[PBE] tetragonal ordered Sn0.0625Ge0.0625Si0.875 (P-4m2), neutral V(Si) (site 1 of 4), 64 atoms per supercell: mean outward shift of the defect site's first shell of neighbours = -0.355 Å, largest shift of a host atom = 1.235 Å
[PBE+D3(BJ)] hexagonal ordered GaSe0.5S0.5 (P-6m2), neutral V(Ga) (next to 1 Ga and 3 Se), 32 atoms per supercell: mean outward shift of the defect site's first shell of neighbours = -0.554 Å, largest shift of a host atom = 1.200 Å
[PBEsol] LaYTa2O8 (P2), neutral La-on-Ta antisite (site 2 of 2), 24-atom cell: mean outward shift of the defect site's first shell of neighbours = 0.284 Å, largest shift of a host atom = 0.533 Å
[PBE+D3(BJ)] trigonal LiScS2 (P3m1), neutral V(Li) (3-fold site), 36 atoms per supercell: mean outward shift of the defect site's first shell of neighbours = -0.121 Å, largest shift of a host atom = 0.133 Å